MS-PBEl predicts that Sn3Pb3Se5Te [P4mm] has a hole effective mass (harmonic mean over directions) of 0.332 m0.